1. InGaZnO₄ (amorphous), Zn atom (bonded to 4 O at 1.93 to 2.13 Å), pristine structure from quench run 4: LAK on r2SCAN geometries (remark: such values missed their lab check; a learned potential made the glass) electric quadrupole interaction constant C_Q(⁶⁷Zn) 23.8 MHz